Compound	System	Functional	Remark	Defect-induced increase in the s-electron population of the atom's sphere
a-InGaO (In:Ga = 2:1)	In atom (with a share of the trapped electrons; neighbours O at 2.14, 2.19, 2.23, 2.27 and 2.44 Å; nearest metal Ga at 3.14 Å; 2.06 Å from the defect) at an O vacancy (charge 0; the missing O was bonded to 2 In and 2 Ga; nearest metals Ga at 1.6 Å, In at 2.1 Å, Ga at 2.2 Å, In at 2.4 Å and Ga at 3.4 Å)	r2SCAN	a learned potential made the glass; the structure isn't a minimum in HSE06	0.05